DFT results

compound; symmetry; case; method; mean atomic volume [A^3/atom]
LaLu5IrS2; Amm2, #38; -; PBEsol; 22.1
Sn5Ge2Pb3; R3m, #160; -; LDA; 33.9
FeAlGe; I4mm, #107; -; WC; 13.0
AuTaS3; Cmcm, #63; at a pressure of 8 GPa; r2SCAN; 17.4